Calculated properties

We ran rVV10 on AlAsBiP (Cc) and found that its formation energy is -0.13 eV atom⁻¹.

We ran PET-OMAD-S (machine-learned potential) on intermetallic Ca2Pt3Rh (R-3m) (remark: without LO-TO splitting) and found that its ω_max(Γ) is 243 1/cm.

When intermetallic VAg (P4/nmm) is calculated with revTPSS (remark: doubtful), the Fermi velocity averaged over the Fermi surface is 3.337 10⁵ m/s.

When antiperovskite InLa3O (Pm-3m) is calculated with DFT (PBEsol), the electron-phonon resistivity at 300 K is 21.4 micro-ohm cm.